When a nanosheet of WMoSO<sub>3</sub> is calculated with PBEsol+U, the energy of mixing from WMoO4 and WMoS4 as such sheets is 37.55 meV/atom.